PBEsol gives monoclinic CdZnMo2O8 [P2] a mean distance from Mo to its 4 nearest neighbours of 1.836 Å.